With r²SCAN, we obtain for monoclinic Ag₂CO₃ ([010] axis strained uniaxially by -1.6%) a strain energy E_s of 1.036 meV per atom and a stress along the uniaxial loading direction (positive for tension) of -1.525 GPa.

Calculations on Si₂CGe (I4̄2d) (+1.5% (100) biaxial strain) with r²SCAN yield a strain energy E_s of 5.410 meV per atom and an average in-plane normal stress (+ tensile, − compressive) of 3.861 GPa.